Simulation summary

SnP2S6 in #146
functional: r2SCAN+rVV10
density-of-states mass of the electrons: 0.527 mₑ
electron mass in the lightest direction: 0.428 mₑ
electron mass in the heaviest direction: 0.973 mₑ
least vertical distance from the electrons' band to the next, near its edge: 2.34 eV
density-of-states mass of the holes: 4.611 mₑ
hole mass in the lightest direction: 0.786 mₑ

BaBiBS4 in #12
functional: r²SCAN
density-of-states mass of the electrons: 4.79 mₑ
electron mass in the lightest direction: 0.21 mₑ
electron mass in the heaviest direction: 35.77 mₑ
electrons' distance to the next band at their edge: 0.14 eV
density-of-states mass of the holes: 1.46 mₑ
hole mass in the lightest direction: 0.56 mₑ

ZnCN2 in #122
functional: r2SCAN+D4
density-of-states mass of the electrons: 0.77 mₑ
electrons' least distance to the next band, among the states near their edge: 0.78 eV
electron mass in the lightest direction: 0.76 mₑ
electron mass in the heaviest direction: 0.81 mₑ
electrons' distance to the next band at their edge: 0.89 eV
density-of-states mass of the holes: 8.59 mₑ

KSnSb in #166
functional: r2SCAN+rVV10
density-of-states mass of the electrons: 1.05 mₑ
electron mass in the lightest direction: 0.23 mₑ
electron mass in the heaviest direction: 0.57 mₑ
electrons' distance to the next band at their edge: 0.65 eV
density-of-states mass of the holes: 0.85 mₑ
hole mass in the lightest direction: 0.14 mₑ

Ag3CuBr4 in #221
functional: r2SCAN+rVV10
density-of-states mass of the electrons: 0.23 mₑ
electron mass in the lightest direction: 0.24 mₑ
electron mass in the heaviest direction: 0.24 mₑ
electrons' distance to the next band at their edge: 0.58 eV
density-of-states mass of the holes: 3.74 mₑ
hole mass in the lightest direction: 1.18 mₑ

K3TlF4 in #160
functional: r²SCAN
density-of-states mass of the electrons: 2.01 mₑ
electron mass in the lightest direction: 0.74 mₑ
electron mass in the heaviest direction: 0.79 mₑ
electrons' distance to the next band at their edge: 1.54 eV
density-of-states mass of the holes: 0.64 mₑ
hole mass in the lightest direction: 0.66 mₑ

LiLaSiS4 in #40
functional: r2SCAN+rVV10
density-of-states mass of the electrons: 1.13 mₑ
electron mass in the lightest direction: 0.89 mₑ
electron mass in the heaviest direction: 2.12 mₑ
electrons' distance to the next band at their edge: 0.48 eV
density-of-states mass of the holes: 1.45 mₑ
hole mass in the lightest direction: 1.08 mₑ

vacancy-ordered double perovskite Rb2HfCl6
functional: r2SCAN+rVV10
density-of-states mass of the electrons: 7.54 mₑ
electron mass in the lightest direction: 2.02 mₑ
electron mass in the heaviest direction: 2.02 mₑ
electrons' distance to the next band at their edge: 0.00 eV
density-of-states mass of the holes: 7.72 mₑ
hole mass in the lightest direction: 1.99 mₑ

Li4GeO4 in Cmcm
functional: r²SCAN
density-of-states mass of the electrons: 0.58 mₑ
electron mass in the lightest direction: 0.55 mₑ
electron mass in the heaviest direction: 0.63 mₑ
electrons' distance to the next band at their edge: 1.72 eV
density-of-states mass of the holes: 4.98 mₑ
hole mass in the lightest direction: 1.60 mₑ

TlCl in #225
functional: r²SCAN
density-of-states mass of the electrons: 0.914 mₑ
electron mass in the lightest direction: 0.368 mₑ
electron mass in the heaviest direction: 0.368 mₑ
electrons' distance to the next band at their edge: 2.47 eV
density-of-states mass of the holes: 1.237 mₑ
hole mass in the lightest direction: 0.512 mₑ
experiment: TlCl (CsCl structure, Pm-3m): electron mass 0.56 m_e (polaron mass, R point); TlCl (phase not stated): hole mass 0.58 m_e (longitudinal, polaron mass, 100 ellipsoid, at 5 K or lower, cyclotron resonance)

LiCaN in #131
functional: r²SCAN
density-of-states mass of the electrons: 0.31 mₑ
electron mass in the lightest direction: 0.24 mₑ
electron mass in the heaviest direction: 0.37 mₑ
electrons' distance to the next band at their edge: 1.27 eV
density-of-states mass of the holes: 0.95 mₑ
hole mass in the lightest direction: 0.88 mₑ

Sn2SiS4 in #15
functional: r2SCAN+rVV10
density-of-states mass of the electrons: 0.99 mₑ
electron mass in the lightest direction: 0.37 mₑ
electron mass in the heaviest direction: 1.24 mₑ
electrons' distance to the next band at their edge: 0.97 eV
density-of-states mass of the holes: 1.80 mₑ
hole mass in the lightest direction: 1.01 mₑ

WSeS in #187
functional: r²SCAN
density-of-states mass of the electrons: 1.58 mₑ
electron mass in the lightest direction: 0.31 mₑ
electrons' distance to the next band at their edge: 1.04 eV
density-of-states mass of the holes: 0.80 mₑ
hole mass in the lightest direction: 0.67 mₑ
hole mass in the heaviest direction: 1.00 mₑ

SbAsOSe2 in #14
functional: r2SCAN+D4
density-of-states mass of the electrons: 1.71 mₑ
electrons' least distance to the next band, among the states near their edge: 0.00 eV
electron mass in the lightest direction: 0.17 mₑ
electron mass in the heaviest direction: 22.29 mₑ
electrons' distance to the next band at their edge: 0.04 eV
density-of-states mass of the holes: 2.20 mₑ

1T-Lu2CCl2
functional: r2SCAN+rVV10
density-of-states mass of the electrons: 1.44 mₑ
electron mass in the lightest direction: 0.33 mₑ
electron mass in the heaviest direction: 1.99 mₑ
electrons' distance to the next band at their edge: 3.77 eV
density-of-states mass of the holes: 4.92 mₑ
hole mass in the lightest direction: 1.67 mₑ

4H-SnSe2 in P63mc
functional: r2SCAN+rVV10
density-of-states mass of the electrons: 0.70 mₑ
electron mass in the lightest direction: 0.29 mₑ
electron mass in the heaviest direction: 0.37 mₑ
electrons' distance to the next band at their edge: 0.48 eV
density-of-states mass of the holes: 6.15 mₑ
hole mass in the lightest direction: 1.08 mₑ
experiment: SnSe2 (trigonal, P-3m1): electron mass 0.4 m_e